Simulation summary

compound  system  method  remark  O 1s XPS binding energy shift (initial-state approximation) referenced to the mean of all O sites in the defect-free film [eV]  initial-state oxygen 1s core-electron binding energy minus that of the same atom without the defect [eV]
low-density amorphous InGaZnO4 (5.53 g/cm³)  O atom (bonded to 1 In and 3 Zn; 3.54 Å from the defect) at an O vacancy (charge +2; the missing O was bonded to 1 Ga and 2 Zn; nearest metals Zn at 2.2 Å, Ga at 2.3 Å, Zn at 2.5 Å, Zn at 3.1 Å and Ga at 3.7 Å)  r²SCAN  not checked against measurements; a learned potential made the glass; without the cell's charged background, about 0.2 eV higher per unit of positive charge; with the core hole its sign may differ  0.34  0.21